{"compound": "reaction AlH(Cp)* → Al(Cp)* + H* on Al-terminated γ-TiAl(110)", "method": "optB88-vdW//rev-vdW-DF2", "remark": "this method puts whole depositions too far uphill", "reaction energy with each species adsorbed separately [eV]": -0.39}
{"compound": "W adatom on a free-standing 1T-TiS2 monolayer containing a single top-layer S vacancy", "method": "r²SCAN+rVV10", "remark": "this method missed its lab check; a lower path may be missing; the highest hop lies on one face, not in the crossing", "transition-state energy relative to the isolated atom, for passage through the sheet [eV]": -3.88, "E_f of the penetration transition state (μ_W = bulk W) [eV]": 4.47, "transition-state energy for passing through the sheet, relative to an adatom on the pristine sheet [eV]": 1.53}
{"compound": "diffusion of the Al self-interstitial along the coincidence interface of NiAl(110) with Ru(0001)", "system": "coincidence lattice with 8:15 surface cells, θ = 30°, ε(Ru) = -0.2%, -2.2%", "method": "r2SCAN", "remark": "this method missed its lab check; an idealized interface; the defect's lowest form includes an antisite, and might come apart", "energy of the defect at the boundary minus that of the same defect in bulk NiAl [eV]": -3.08}
{"compound": "one absorbed water molecule (undissociated or split into a hydroxyl pair) in an amorphous oxide with cation ratio In:Ga:Zn = 2:1:2", "system": "at a site beside a void where it rests at charge 0 as two hydroxyls, with O bonded to In at 2.19 Å, Zn at 2.24 Å, In at 2.28 Å, and O bonded to Zn at 2.07 Å, Zn at 2.15 Å, In at 2.23 Å, Fermi level at the conduction band minimum, against water vapour", "method": "HISS", "remark": "a learned potential made the glass; not checked against measurements, and a related check on crystals missed; without dispersion; one site in one model", "formation energy in charge state 0 [eV]": -0.59}
{"compound": "Si-Si bond cleavage in SiH(OSiH3)(SiH3)-SiH3 (a cluster model of the native oxide on silicon) by HF2⁻ in aqueous solution", "system": "3 extra explicit H2O, [etchant] = 1 M, associative pathway", "method": "ωB97M-V/SMD//B3LYP-D4", "remark": "this method missed its lab check", "Gibbs energy change ΔG for forming the prereaction complex from the separated reactants at 25 °C [kJ mol⁻¹]": 35.0, "relative free energy ΔG of the adduct IM1 at 25 °C (separated reactants taken as zero) [kJ mol⁻¹]": 33.4, "ΔG‡ of TS2 (Si–Si scission, 25 °C) measured from the separated reactants [kJ mol⁻¹]": 65.9, "relative free energy of the bond-cleaved second intermediate bearing a new group on its center (25 °C, sum of isolated reactants set to zero) [kJ mol⁻¹]": 60.7, "Gibbs free energy of TS3 (2 H transfers) relative to the separated reactants at 25 °C [kJ mol⁻¹]": 68.0, "ΔG(separated reactants → product complex) at 25 °C [kJ mol⁻¹]": -104.3}
{"compound": "the reaction SiClF3* → SiF3* + Cl* on Ru/Si-terminated CsCl-type RuSi(110)", "method": "rev-vdW-DF2", "remark": "not checked against measurements", "reaction energy with each species adsorbed separately [eV]": -0.70}
{"compound": "a-HfO2 with an OH site density of 6.7 sites/nm²", "system": "reaction O-H* + MoCl5 → O-MoCl4* + HCl at a full inhibitor layer of bis(dimethylamino)dimethylsilane (bound by SiMe2(NMe2)2 + H* → SiC4H12N* + C2H7N; 1.7 per nm²), 1.19 nm² supercell", "method": "rev-vdW-DF2//r²SCAN+rVV10", "remark": "not checked against measurements; includes a rearrangement of the surface; one patch of a glass that a learned potential made", "reaction energy from the separated reactants to the separated products [eV]": 0.13}
{"compound": "TiN(001)/a-HfO2/a-SiO2/TiN(001) with 1.7 nm⁻² of excess O", "system": "O atom (bonded to 2 Hf at 2.09 to 2.31 Å, 1 Ti at 2.19 Å and 1 La at 2.34 Å; bonded to the added La; 2.1 Å into the amorphous HfO2 from the electrode's outer plane) at La on Hf's site (2.9 Å into the amorphous HfO2 from the electrode's outer plane) in a stack", "method": "r²SCAN ΔSCF", "remark": "atoms' shifts narrowly missed their lab check; one small model of the interface; includes a wider rearrangement of the stack", "XPS binding-energy shift of O 1s from the same atom's defect-free value [eV]": -0.45}